Calculated properties

Crystal	Symmetry	Functional	Shear modulus [GPa]	Young's modulus [GPa]	Poisson ratio	Density [g/cm³]	Hydrostatic bulk modulus [GPa]	Universal anisotropy index
MgFe₂B₄	Immm, no. 71	r²SCAN	171	399	0.16	5.01	195	0.16